Relaxed structures from a DFT study of these cases:
- tetrakis(ethylmethylamido)hafnium adsorbed on α-cristobalite SiO2(101) with 4.9 NH2 per nm²
- the reaction N-H* + Hf(NEtMe)4 → N-Hf(NEtMe)3* + HNEtMe (Hf(NEtMe)4 = tetrakis(ethylmethylamido)hafnium) on α-cristobalite SiO2(101) with 4.9 NH2 per nm²

They can include metastable forms and reference structures, such as a clean host or a free molecule. Learned potentials proposed many of the starting structures, and made any amorphous part.

A slab (C12H56HfN12O56Si32), relaxed in r2SCAN+rVV10 with the first 40 atoms held:
169
Lattice="12.8567 0 0 -2.0524 12.6918 0 0 0 32.5" pbc="T T F"
H 7.08 2.814 6
H 3.353 5.987 6
H -0.375 9.16 6
H 8.755 12.333 6
H 1.73 0.184 6.474
H 10.859 3.357 6.474
H 7.132 6.53 6.474
H 3.405 9.703 6.474
O 5.86 1.102 7.332
O 2.133 4.275 7.332
O 11.262 7.448 7.332
O 7.535 10.621 7.332
Si 6.589 2.542 7.355
Si 2.862 5.715 7.355
Si -0.866 8.888 7.355
Si 8.264 12.061 7.355
Si 2.254 0.294 7.843
O 9.266 0.518 7.774
Si 11.383 3.467 7.843
O 5.539 3.691 7.774
Si 7.656 6.64 7.843
O 1.812 6.864 7.774
Si 3.929 9.813 7.843
O 10.942 10.037 7.774
O 0 2.816 7.898
O 9.129 5.989 7.898
O 5.402 9.162 7.898
O 1.675 12.335 7.898
Si 5.232 0.017 8.345
O 2.383 1.84 8.29
Si 1.505 3.19 8.345
O 11.512 5.013 8.29
Si 10.634 6.363 8.345
O 7.785 8.186 8.29
Si 6.907 9.536 8.345
O 4.058 11.358 8.29
O 7.806 2.577 8.414
O 4.078 5.75 8.414
O 0.351 8.923 8.414
O 9.48 12.096 8.414
Si 9.105 1.721 8.847
O 10.409 2.674 8.865
Si 5.376 4.891 8.853
O 6.679 5.847 8.866
Si 1.647 8.066 8.851
O 2.954 9.017 8.866
Si 10.779 11.238 8.852
O -0.774 12.192 8.865
O 5.267 0.642 9.833
O 1.534 3.854 9.808
O 10.669 6.994 9.826
O 6.935 10.152 9.837
O 8.904 1.152 10.344
O 5.181 4.311 10.35
O 1.429 7.511 10.353
O 10.584 10.67 10.352
Si 4.677 0.424 11.315
O 0.193 2.17 11.294
Si 0.937 3.607 11.279
O 9.264 5.361 11.334
Si 10.063 6.767 11.298
Si 6.342 9.929 11.317
O 5.535 8.527 11.363
O 1.869 11.685 11.363
O -0.108 4.784 11.636
O 9.049 7.977 11.632
O 3.643 1.615 11.654
O 5.346 11.148 11.674
Si 9.49 1.341 11.839
O 10.964 0.697 11.95
Si 5.745 4.475 11.858
O 3.476 7.008 11.943
Si 2.002 7.658 11.857
Si -1.703 10.84 11.858
O 7.217 3.829 11.996
O -0.227 10.201 11.985
O 9.605 2.893 12.272
O 2.15 3.656 12.339
O 5.866 6.035 12.279
O 2.128 9.204 12.329
O -1.596 12.392 12.297
O 5.882 0.471 12.398
Si 12.486 1.093 12.365
Si 8.736 4.255 12.392
O 11.258 6.784 12.385
Si 4.99 7.391 12.38
O 7.536 9.944 12.407
Si 1.291 10.594 12.411
Si 3.424 2.761 12.791
Si -0.296 5.908 12.797
Si 8.856 9.085 12.803
Si 5.142 12.304 12.798
O 8.497 0.567 12.853
O 4.743 3.704 12.873
O 1.014 6.863 12.865
O 10.16 10.048 12.866
N -0.14 1.767 13.913
H -0.347 2.755 14.04
N 8.958 4.893 13.958
N 5.168 7.962 13.986
N 1.499 11.248 13.976
H 8.763 5.881 14.104
H 1.302 12.239 14.102
N 3.097 2.03 14.295
N -0.54 5.163 14.309
N 8.617 8.334 14.316
H 4.586 8.744 14.257
H 8.601 12.239 14.282
N 4.875 11.632 14.363
H 2.1 1.907 14.465
H 5.389 10.773 14.544
H 3.883 11.431 14.495
H 11.344 5.045 14.574
H 7.656 8.285 14.632
H 12.374 1.245 14.707
H 8.634 4.353 14.748
H 5.112 7.258 14.71
H 5.59 1.742 14.823
H 1.133 10.729 14.762
H 9.918 1.845 14.976
H 7.298 1.827 15.139
H 3.557 2.386 15.118
H 0.023 5.449 15.094
H 9.239 8.558 15.078
H 7.861 10.879 15.088
H 6.266 4.075 15.271
C 8.366 11.834 15.278
H 10.344 10.952 15.429
C 6.318 1.936 15.624
N 9.501 0.016 15.974
C 9.885 1.408 15.988
C 9.661 11.545 16.042
C 6.174 3.379 16.108
H 3.742 8.821 16.339
H 3.149 10.49 16.349
H 10.183 12.463 16.325
H 4.116 0.631 16.465
H 10.866 1.583 16.46
H 9.169 1.993 16.581
H 5.2 3.554 16.572
N 6.201 0.933 16.667
H 6.936 3.611 16.857
H 6.105 8.429 16.926
C 3.783 9.779 16.888
Hf 5.677 12.284 16.878
N 5.129 10.288 16.999
H 9.448 11.003 16.966
C 4.881 0.816 17.237
H 7.073 9.774 17.515
C 6.067 9.334 17.562
H 4.567 1.703 17.809
H 3.297 9.597 17.859
H 2.784 12.662 17.931
H 10.397 0.282 18.428
N 6.342 12.595 18.8
C 5.786 8.918 19.004
H 4.835 8.39 19.089
C 9.744 0.11 19.288
H 6.568 8.251 19.374
H 8.281 10.727 19.496
H 4.347 12.539 19.463
H 5.752 9.8 19.645
C 7.408 0.01 19.855
H 9.783 1.024 19.907
C 8.259 11.637 20.1
H 7.414 1.009 20.321
H 9.278 11.856 20.429
H 5.498 11.966 20.659
H 7.662 11.433 20.99

A slab (H24N8O56Si32), relaxed in r2SCAN+rVV10 with the first 40 atoms held:
120
Lattice="12.8567 0 0 -2.0524 12.6918 0 0 0 32.5" pbc="T T F"
H 7.08 2.814 6
H 3.353 5.987 6
H -0.375 9.16 6
H 8.755 12.333 6
H 1.73 0.184 6.474
H 10.859 3.357 6.474
H 7.132 6.53 6.474
H 3.405 9.703 6.474
O 5.86 1.102 7.332
O 2.133 4.275 7.332
O 11.262 7.448 7.332
O 7.535 10.621 7.332
Si 6.589 2.542 7.355
Si 2.862 5.715 7.355
Si -0.866 8.888 7.355
Si 8.264 12.061 7.355
Si 2.254 0.294 7.843
O 9.266 0.518 7.774
Si 11.383 3.467 7.843
O 5.539 3.691 7.774
Si 7.656 6.64 7.843
O 1.812 6.864 7.774
Si 3.929 9.813 7.843
O 10.942 10.037 7.774
O 0 2.816 7.898
O 9.129 5.989 7.898
O 5.402 9.162 7.898
O 1.675 12.335 7.898
Si 5.232 0.017 8.345
O 2.383 1.84 8.29
Si 1.505 3.19 8.345
O 11.512 5.013 8.29
Si 10.634 6.363 8.345
O 7.785 8.186 8.29
Si 6.907 9.536 8.345
O 4.058 11.358 8.29
O 7.806 2.577 8.414
O 4.078 5.75 8.414
O 0.351 8.923 8.414
O 9.48 12.096 8.414
Si 9.103 1.719 8.852
O 10.408 2.672 8.866
Si 5.376 4.892 8.852
O 6.681 5.846 8.866
Si 1.649 8.065 8.852
O 2.954 9.018 8.866
Si 10.778 11.238 8.852
O -0.774 12.192 8.866
O 5.266 0.654 9.825
O 1.539 3.828 9.823
O 10.667 7 9.824
O 6.942 10.172 9.824
O 8.899 1.155 10.353
O 5.171 4.328 10.353
O 1.444 7.501 10.353
O 10.574 10.674 10.353
Si 4.662 0.424 11.297
O 0.159 2.179 11.328
Si 0.936 3.599 11.296
O 9.285 5.353 11.329
Si 10.064 6.771 11.297
O 5.558 8.526 11.328
Si 6.337 9.944 11.296
O 1.831 11.697 11.329
O 3.639 1.624 11.64
O -0.088 4.799 11.638
O 9.042 7.973 11.639
O 5.316 11.147 11.634
Si 9.463 1.327 11.86
Si 5.735 4.5 11.86
Si 2.008 7.672 11.86
Si -1.719 10.846 11.86
O 10.937 0.686 11.984
O 7.209 3.857 11.984
O 3.482 7.03 11.984
O -0.246 10.202 11.984
O 9.571 2.88 12.3
O 5.845 6.053 12.3
O 2.117 9.225 12.301
O -1.61 12.399 12.3
O 5.859 0.446 12.383
Si 12.458 1.089 12.387
O 2.135 3.624 12.378
Si 8.729 4.262 12.388
O 11.262 6.794 12.381
Si 5.002 7.435 12.387
O 7.534 9.967 12.381
Si 1.275 10.607 12.388
Si 3.438 2.752 12.793
Si -0.29 5.924 12.793
Si 8.84 9.098 12.794
Si 5.113 12.27 12.792
O 8.471 0.538 12.87
O 4.743 3.712 12.872
O 1.016 6.883 12.871
O 10.145 10.058 12.871
N -0.181 1.748 13.948
N 8.944 4.922 13.949
N 5.217 8.096 13.948
N 1.491 11.267 13.949
H -0.366 2.741 14.071
H 8.76 5.915 14.071
H 5.025 9.087 14.069
H 1.31 12.26 14.074
N 3.184 2.005 14.306
N -0.543 5.179 14.307
N 8.587 8.354 14.308
N 4.862 11.524 14.304
H 2.206 1.897 14.556
H 11.339 5.079 14.57
H 7.612 8.255 14.572
H 3.89 11.437 14.581
H 12.309 1.232 14.734
H 8.575 4.406 14.735
H 4.85 7.578 14.733
H 1.126 10.749 14.736
H 3.726 2.323 15.094
H 0.023 5.466 15.089
H 9.155 8.636 15.09
H 5.45 11.782 15.08

A slab (C9H47HfN11O56Si32), relaxed in r2SCAN+rVV10 with the first 40 atoms held:
156
Lattice="12.8567 0 0 -2.0524 12.6918 0 0 0 32.5" pbc="T T F"
H 7.08 2.814 6
H 3.353 5.987 6
H -0.375 9.16 6
H 8.755 12.333 6
H 1.73 0.184 6.474
H 10.859 3.357 6.474
H 7.132 6.53 6.474
H 3.405 9.703 6.474
O 5.86 1.102 7.332
O 2.133 4.275 7.332
O 11.262 7.448 7.332
O 7.535 10.621 7.332
Si 6.589 2.542 7.355
Si 2.862 5.715 7.355
Si -0.866 8.888 7.355
Si 8.264 12.061 7.355
Si 2.254 0.294 7.843
O 9.266 0.518 7.774
Si 11.383 3.467 7.843
O 5.539 3.691 7.774
Si 7.656 6.64 7.843
O 1.812 6.864 7.774
Si 3.929 9.813 7.843
O 10.942 10.037 7.774
O 0 2.816 7.898
O 9.129 5.989 7.898
O 5.402 9.162 7.898
O 1.675 12.335 7.898
Si 5.232 0.017 8.345
O 2.383 1.84 8.29
Si 1.505 3.19 8.345
O 11.512 5.013 8.29
Si 10.634 6.363 8.345
O 7.785 8.186 8.29
Si 6.907 9.536 8.345
O 4.058 11.358 8.29
O 7.806 2.577 8.414
O 4.078 5.75 8.414
O 0.351 8.923 8.414
O 9.48 12.096 8.414
Si 9.103 1.72 8.855
O 10.409 2.672 8.866
Si 5.375 4.892 8.852
O 6.681 5.845 8.866
Si 1.648 8.065 8.852
O 2.954 9.018 8.866
Si 10.778 11.239 8.852
O -0.773 12.192 8.866
O 5.253 0.66 9.82
O 1.536 3.827 9.824
O 10.686 7.004 9.819
O 6.945 10.163 9.829
O 8.902 1.172 10.364
O 5.159 4.331 10.353
O 1.442 7.498 10.352
O 10.575 10.677 10.355
Si 4.663 0.428 11.298
O 0.167 2.168 11.329
Si 0.934 3.593 11.297
O 9.293 5.337 11.289
Si 10.065 6.759 11.28
O 5.548 8.521 11.332
Si 6.335 9.935 11.299
O 1.845 11.694 11.342
O -0.096 4.788 11.641
O 9.036 7.959 11.605
O 5.321 11.143 11.634
O 3.627 1.616 11.65
Si 9.452 1.341 11.878
Si 5.726 4.499 11.859
Si 1.998 7.665 11.861
Si -1.725 10.84 11.865
O 10.929 0.706 12.011
O 7.202 3.861 11.967
O 3.471 7.022 11.992
O -0.245 10.211 11.991
O 9.55 2.891 12.34
O 5.834 6.05 12.307
O 2.11 9.217 12.304
O -1.634 12.388 12.324
O 5.877 0.473 12.359
Si 12.457 1.094 12.401
O 2.134 3.627 12.378
Si 8.716 4.283 12.377
O 11.247 6.781 12.382
Si 4.991 7.43 12.391
O 7.527 9.941 12.394
Si 1.278 10.605 12.395
Si 3.433 2.749 12.798
Si -0.302 5.915 12.795
Si 8.837 9.066 12.777
Si 5.103 12.26 12.799
O 8.467 0.532 12.881
O 4.742 3.704 12.874
O 1.002 6.877 12.869
O 10.143 10.024 12.861
N 8.909 5.013 13.907
N -0.163 1.767 13.953
H 8.746 6.018 13.97
N 5.203 8.094 13.954
N 1.505 11.25 13.959
H -0.346 2.762 14.064
H 5.033 9.089 14.067
H 1.355 12.246 14.097
N 3.184 2.009 14.317
N -0.56 5.175 14.309
N 8.582 8.284 14.272
N 4.837 11.574 14.322
H 3.868 11.243 14.378
H 2.203 1.868 14.546
H 7.2 2.785 14.559
H 11.325 5.079 14.581
H 7.619 8.249 14.588
H 8.072 12.177 14.61
H 12.304 1.268 14.74
H 8.513 4.557 14.715
H 4.817 7.588 14.738
H 1.146 10.735 14.75
H 5.985 1.578 14.911
H 9.223 8.435 15.035
H 3.685 2.379 15.111
H 9.787 2.761 15.125
H 0.024 5.426 15.09
H 8.881 10.724 15.192
C 6.702 2.257 15.383
C 8.491 11.699 15.503
H 9.351 12.305 15.824
H 6.128 3 15.96
Hf 5.59 12.197 16.141
N 7.628 1.528 16.233
H 10.449 1.558 16.231
C 9.923 2.512 16.179
N 7.486 11.568 16.543
H 10.559 3.278 16.634
H 5.183 9.662 16.73
C 8.588 2.391 16.91
H 8.139 3.386 17.047
H 3.462 9.527 17.12
H 8.463 9.941 17.443
C 4.411 9.976 17.449
H 4.877 1.027 17.483
N 4.332 11.426 17.527
C 7.974 10.888 17.729
H 8.776 2.008 17.921
H 9.843 11.98 17.996
H 2.365 11.38 18.232
H 4.681 9.525 18.415
H 7.116 10.622 18.356
C 5.193 0.678 18.469
C 3.327 11.865 18.469
C 8.946 11.721 18.561
H 6.124 1.191 18.715
H 8.469 12.65 18.881
H 4.433 0.967 19.196
H 9.262 11.171 19.451
H 3.59 11.525 19.484

A slab (C9H47HfN11O56Si32), relaxed in r2SCAN+rVV10 with the first 40 atoms held:
156
Lattice="12.8567 0 0 -2.0524 12.6918 0 0 0 32.5" pbc="T T F"
H 7.08 2.814 6
H 3.353 5.987 6
H -0.375 9.16 6
H 8.755 12.333 6
H 1.73 0.184 6.474
H 10.859 3.357 6.474
H 7.132 6.53 6.474
H 3.405 9.703 6.474
O 5.86 1.102 7.332
O 2.133 4.275 7.332
O 11.262 7.448 7.332
O 7.535 10.621 7.332
Si 6.589 2.542 7.355
Si 2.862 5.715 7.355
Si -0.866 8.888 7.355
Si 8.264 12.061 7.355
Si 2.254 0.294 7.843
O 9.266 0.518 7.774
Si 11.383 3.467 7.843
O 5.539 3.691 7.774
Si 7.656 6.64 7.843
O 1.812 6.864 7.774
Si 3.929 9.813 7.843
O 10.942 10.037 7.774
O 0 2.816 7.898
O 9.129 5.989 7.898
O 5.402 9.162 7.898
O 1.675 12.335 7.898
Si 5.232 0.017 8.345
O 2.383 1.84 8.29
Si 1.505 3.19 8.345
O 11.512 5.013 8.29
Si 10.634 6.363 8.345
O 7.785 8.186 8.29
Si 6.907 9.536 8.345
O 4.058 11.358 8.29
O 7.806 2.577 8.414
O 4.078 5.75 8.414
O 0.351 8.923 8.414
O 9.48 12.096 8.414
Si 9.103 1.72 8.855
O 10.409 2.672 8.866
Si 5.375 4.892 8.852
O 6.681 5.845 8.866
Si 1.648 8.065 8.852
O 2.954 9.018 8.866
Si 10.778 11.239 8.852
O -0.774 12.192 8.866
O 5.252 0.66 9.821
O 1.536 3.826 9.825
O 10.676 7.003 9.821
O 6.952 10.164 9.827
O 8.9 1.168 10.361
O 5.166 4.33 10.354
O 1.442 7.498 10.352
O 10.576 10.678 10.354
Si 4.668 0.427 11.301
O 0.168 2.167 11.332
Si 0.936 3.591 11.298
O 9.298 5.332 11.3
Si 10.064 6.758 11.287
O 5.554 8.521 11.329
Si 6.337 9.937 11.295
O 1.849 11.694 11.343
O -0.094 4.785 11.644
O 9.032 7.952 11.626
O 5.319 11.144 11.616
O 3.631 1.614 11.658
Si 9.453 1.329 11.874
Si 5.732 4.501 11.861
Si 2.003 7.664 11.86
Si -1.721 10.84 11.864
O 10.931 0.695 12.001
O 7.206 3.861 11.977
O 3.477 7.021 11.985
O -0.241 10.211 11.988
O 9.553 2.878 12.337
O 5.84 6.052 12.305
O 2.114 9.215 12.304
O -1.629 12.389 12.325
O 5.881 0.471 12.361
Si 12.455 1.09 12.4
O 2.137 3.626 12.379
Si 8.725 4.272 12.384
O 11.254 6.784 12.38
Si 4.995 7.432 12.388
O 7.529 9.949 12.39
Si 1.281 10.602 12.395
Si 3.438 2.752 12.801
Si -0.297 5.915 12.795
Si 8.836 9.074 12.785
Si 5.103 12.249 12.794
O 8.472 0.517 12.876
O 4.745 3.709 12.876
O 1.01 6.873 12.869
O 10.148 10.026 12.859
N 8.93 4.985 13.921
N -0.18 1.763 13.954
H 8.752 5.985 14.005
N 5.2 8.097 13.95
N 1.507 11.245 13.96
H -0.356 2.76 14.064
H 5.028 9.092 14.061
H 1.354 12.24 14.101
N 3.191 2.019 14.326
N -0.554 5.176 14.311
N 8.587 8.323 14.296
N 4.833 11.537 14.304
H 3.857 11.23 14.361
H 7.099 2.64 14.504
H 2.211 1.874 14.551
H 11.328 5.088 14.579
H 7.624 8.292 14.611
H 12.292 1.262 14.743
H 8.554 4.505 14.725
H 4.811 7.59 14.733
H 8.054 12.418 14.703
H 1.155 10.725 14.751
H 5.937 1.489 15.138
H 3.68 2.411 15.116
H 0.021 5.449 15.092
H 9.221 8.519 15.053
H 9.04 11.004 15.061
C 6.745 2.168 15.433
H 9.396 2.604 15.378
C 8.512 11.849 15.521
H 9.267 12.499 15.989
N 7.805 1.437 16.106
H 6.297 2.949 16.065
Hf 5.628 12.108 16.125
C 9.002 2.226 16.338
N 7.505 11.41 16.472
H 9.773 1.565 16.747
H 5.137 9.589 16.698
H 8.076 4.116 16.931
H 3.421 9.494 17.112
H 8.588 9.716 17.073
C 8.805 3.392 17.303
H 4.866 0.965 17.403
C 4.383 9.923 17.429
H 9.747 3.923 17.458
C 8.026 10.555 17.519
N 4.337 11.374 17.502
H 9.807 11.698 18.039
H 7.183 10.113 18.059
H 2.379 11.354 18.232
H 8.449 3.03 18.27
C 5.218 0.655 18.39
H 4.656 9.466 18.391
C 3.345 11.842 18.443
C 8.924 11.277 18.521
H 6.162 1.169 18.582
H 8.376 12.091 19
H 4.486 0.981 19.131
H 9.267 10.589 19.297
H 3.619 11.535 19.466
